DFT results

formula; symmetry; case; functional; remark; result
pre-reaction complex of the gas-phase silylation GaF3 + SiHCl3 → Ga(SiCl3)F2 + HF; -; calculated as a singlet; r2SCAN-D4//ωB97X-D3(BJ); not checked against measurements; enthalpy minus the summed enthalpies of the isolated reactants, all at 298 K -50.1 kJ/mol
MgO (magnesium oxide); -; N-H pair (N_O–H_i), charge -1, spin 1/2, about Cs symmetry, nucleus: Mg with 1 H at 1.85 Å, 1 N at 2.03 Å and 5 O at 2.09 to 2.26 Å, 1.85 Å from the atom with the most spin; r2SCAN on HSE06 geometries; this charge is never the stable one; "e²qQ/h for ²⁵Mg -10.2 MHz; integrated spin magnetization in the atom's Voronoi volume 0.001 electrons"
S_Cu substitutional defect at the Σ5(210)[001] STGB in fcc Cu; -; GB doped with 1 S per 0.14 nm², tension along z (GB normal) at 0 K, ε_xx = ε_yy = 0, 30-site bicrystal, min. width 3.6 Å, inter-GB distance 12 Å, ε_zz referred to the undoped bicrystal length, σ_zz > 0 for tension; DFT (r2SCAN); -; "normal stress at 0% elongation -3.8 GPa; normal stress at 3% elongation -3.9 GPa; normal stress at 6% elongation 1.8 GPa; normal stress at 9% elongation 6.5 GPa; normal stress at 12% elongation 10.0 GPa; normal stress at 13.5% elongation 11.3 GPa"
monoclinic HfO2; P21/c; N on O's site next to Sc on Hf's site, in its lowest form at each charge; hybrid DFT (HSE06); "the spin is unsure; the supercell may bias an open shell's anisotropy; not checked against measurements"; "Fermi level above E_V at which the stable charge state changes between +2 and +1, for a hydrostatic volume change of -1.5% 1.670 eV; Fermi level above E_V at which the stable charge state changes between +2 and +1, for a hydrostatic volume change of +1.5% 1.682 eV; (+2/+1) charge transition level above the VBM at -2% biaxial strain in the (001) plane 1.715 eV; (+2/+1) charge transition level above the VBM at +2% biaxial strain in the (001) plane 1.706 eV; defect level E(+2/+1) − E_v, uniaxially stressed along [100] to -1% strain 1.666 eV; defect level E(+2/+1) − E_v, uniaxially stressed along [100] to +1% strain 1.664 eV"